First-principles data

Within PBE0-D3(BJ)//ωB97X-D3(BJ), the electron-attachment-induced fragmentation of vapor-phase W(O)H into WH⁻ and neutral O (remark: not checked against measurements) is found to have a thermodynamic energy threshold E_thr at 0 K of 6.17 eV.
the gas-phase ion-pair formation e⁻ + TiCp(NH2) → Ti(NH2)⁺ + Cp⁻ + e⁻ was studied in ωB97M-V//ωB97X-D3(BJ) (remark: not checked against measurements; unsure, as CCSD(T) disagrees), where its thermodynamic energy threshold E_thr at 0 K equals 8.76 eV.
the gas-phase dissociative electron attachment e⁻ + InMe2(OAc) → InMe(OAc)⁻ + CH3 was studied in r²SCAN-D4//ωB97X-D3(BJ) (remark: not checked against measurements), where its thermodynamic energy threshold E_thr at 0 K equals 0.82 eV.
the gas-phase electron-impact dissociative ionization Zr(OH)3 + e⁻ → OH⁺ + Zr(OH)2 + 2e⁻ was studied in PBE0-D3(BJ)//ωB97X-D3(BJ) (remark: not checked against measurements; a ground state's spin is unsure), where its thermodynamic energy threshold E_thr at 0 K equals 18.51 eV.
Within CCSD(T)//ωB97X-D3(BJ), Cl⁺ fragment ion production via e⁻ + ICl3 → ICl2 + Cl⁺ + 2e⁻ in the gas phase (remark: not checked against measurements) is found to have a thermodynamic energy threshold E_thr at 0 K of 14.51 eV.
Within ωB97M-V//ωB97X-D3(BJ), the gas-phase ion-pair formation e⁻ + PH2Me → PH2⁻ + CH3⁺ + e⁻ (remark: not checked against measurements) is found to have a thermodynamic energy threshold E_thr at 0 K of 11.57 eV.
the electron-attachment-induced fragmentation of vapor-phase SiFBr3 into SiFBr2⁻ and neutral Br was studied in B2GP-PLYP-D3(BJ)//ωB97X-D3(BJ) (remark: not checked against measurements), where its thermodynamic energy threshold E_thr at 0 K equals 0.98 eV.
Within B2GP-PLYP-D3(BJ)//ωB97X-D3(BJ), the electron-attachment-induced fragmentation of vapor-phase RuH(PF3)4 into Ru(PF3)4⁻ and neutral H (remark: not checked against measurements) is found to have a thermodynamic energy threshold E_thr at 0 K of -0.41 eV.
the electron-attachment-induced cleavage of vapor-phase GaHF into neutral GaH and the atomic fluorine anion was studied in PBE0-D3(BJ)//ωB97X-D3(BJ) (remark: not checked against measurements), where its thermodynamic energy threshold E_thr at 0 K equals 0.78 eV.
the gas-phase dissociative ionization e⁻ + Ta(NtBu)(NEtMe)2 → Ta(NEtMe)2 + NtBu⁺ (rearranged) + 2 e⁻ was studied in PBE0-D3(BJ)//ωB97X-D3(BJ) (remark: not checked against measurements), where its thermodynamic energy threshold E_thr at 0 K equals 11.77 eV.
Within ωB97M-V//ωB97X-D3(BJ), the gas-phase dissociative ionization e⁻ + AsHI → AsI⁺ + H + 2 e⁻ (remark: not checked against measurements) is found to have a thermodynamic energy threshold E_thr at 0 K of 11.18 eV.
the gas-phase electron-impact dissociative ionization W(CO)(N2) + e⁻ → N2⁺ + W(CO) + 2e⁻ was studied in PBE0-D3(BJ)//ωB97X-D3(BJ) (remark: not checked against measurements; a ground state's spin is unsure), where its thermodynamic energy threshold E_thr at 0 K equals 16.73 eV.
Within B2GP-PLYP-D3(BJ)//ωB97X-D3(BJ), the gas-phase ion-pair formation e⁻ + TeH(tBu) → Te(tBu)⁺ + H⁻ + e⁻ (remark: not checked against measurements) is found to have a thermodynamic energy threshold E_thr at 0 K of 10.03 eV.
Within B2GP-PLYP-D3(BJ)//ωB97X-D3(BJ), Cl⁺ fragment ion production via e⁻ + VCl3(NCO) → VCl2(NCO) + Cl⁺ + 2e⁻ in the gas phase (remark: not checked against measurements; an electronic state is unsure) is found to have a thermodynamic energy threshold E_thr at 0 K of 16.32 eV.
the gas-phase dissociative electron attachment e⁻ + SnH3(NHMe) → SnH2(NHMe) + H⁻ was studied in r²SCAN-D4//ωB97X-D3(BJ) (remark: not checked against measurements), where its thermodynamic energy threshold E_thr at 0 K equals 2.18 eV.
I-atom loss on electron ionization of gaseous ZnFI (products: ZnF⁺ + I + 2 e⁻) was studied in r²SCAN-D4//ωB97X-D3(BJ) (remark: not checked against measurements), where its thermodynamic energy threshold E_thr at 0 K equals 12.89 eV.